[r2SCAN molecular dynamics] amorphous SiO2 with 4.1 Si-CH3 per nm², one impact of a neutral 35 eV Ar atom, incident along the normal, on a line that passes 0.98 Å from H 1.2 Å above the top and 1.54 Å from H 1.4 Å above the top, slab at 0 K (remark: one trajectory, not a mean; a learned potential made the glass): maximum depth d_max of Ar below the topmost host atom (negative above it) = 4.56 Å, nearest approach of the impinging particle to any carbon atom = 2.01 Å, nearest approach of the impinging particle to any hydrogen atom = 1.73 Å, nearest approach of the impinging particle to any oxygen atom = 2.03 Å, nearest approach of the impinging particle to any silicon atom = 1.83 Å
[r2SCAN molecular dynamics] Si(111), with one H on each top Si atom, after 5.2 exchanges per nm² of H for Cl, one impact of a neutral 50 eV Ar atom, incident along the normal, aimed at a point 0.1 Å from the highest Si atom, on a line that passes 0.10 Å from H 1.5 Å above the top and 0.10 Å from Si at the top, slab at 0 K (remark: one trajectory, not a mean): maximum depth d_max of Ar below the topmost host atom (negative above it) = 1.40 Å, nearest approach of the impinging particle to any hydrogen atom = 1.11 Å, nearest approach of the impinging particle to any silicon atom = 1.62 Å, maximum Si recoil energy in the slab = 22.11 eV, maximum Cl recoil energy in the slab = 0.22 eV, maximum H recoil energy in the slab = 13.82 eV